{"compound": "a-SiO2 surface with 4.1 Si-CH3 moieties per nm²", "system": "one impact of a neutral 15 eV Ar atom, normal incidence, trajectory passing 0.98 Å from a H atom 1.2 Å above the top and 1.54 Å from a H atom 1.4 Å above the top, slab at 0 K, depth measured down from the host's highest atom, negative above it", "method": "r2SCAN molecular dynamics", "remark": "one trajectory, not a mean; a learned potential made the glass", "projectile depth after 49.3 fs [Å]": -0.85, "projectile depth after 70.7 fs [Å]": -0.30, "projectile depth after 167.8 fs [Å]": -0.20, "projectile depth after 251.4 fs [Å]": -0.25, "projectile depth after 341.1 fs [Å]": -0.10, "projectile depth after 503.1 fs [Å]": 0.12}
{"compound": "rearranged form of amorphous Si3N4 with NH2 and NH", "system": "one impact of a neutral 5 eV O atom, incident along the normal, on a line that passes 1.12 Å from N 4.2 Å below the top and 0.41 Å from Si 5.2 Å below the top, slab at 0 K, depths below the host's highest atom, negative above it", "method": "r2SCAN molecular dynamics", "remark": "one trajectory, not a mean; a learned potential made the glass", "projectile depth after 48.8 fs [Å]": 2.89, "projectile depth after 56.3 fs [Å]": 3.51, "projectile depth after 63.2 fs [Å]": 3.92, "projectile depth after 67.4 fs [Å]": 4.01, "projectile depth after 121.4 fs [Å]": 4.10, "projectile depth after 193.4 fs [Å]": 4.10}
{"compound": "Cl-passivated 2×1 Si(100) surface with each dimer atom capped by a single Cl", "system": "one impact of a neutral 25 eV Ne atom, incident at 0° to the surface normal, trajectory 1.91 Å and 0.14 Å from two Si atoms at 1.2 Å and 2.5 Å below the top respectively, 0 K slab, depth zero at the host's highest atom and increasing inward", "method": "r2SCAN molecular dynamics", "remark": "the slab is thin for this impact; one trajectory, not a mean", "projectile depth after 26.2 fs [Å]": 0.04, "projectile depth after 30.7 fs [Å]": 0.68, "projectile depth after 37.3 fs [Å]": 1.40, "projectile depth after 61.6 fs [Å]": 1.01, "projectile depth after 120.2 fs [Å]": -0.76, "projectile depth after 225.2 fs [Å]": -2.32}